{"formula": "Ti2AgAl3", "sg": "Cmmm", "case": "-1.5% biaxial strain in the (010) plane", "xc": "PET-OMat-S (machine-learned potential)", "lowest optical phonon at the zone centre (negative if imaginary) [cm⁻¹]": 104.0}
{"formula": "Sn5 Zn1", "sg": "Cmmm, #65", "xc": "hybrid DFT (HSE06)", "volume [Å³ per atom]": 25.4}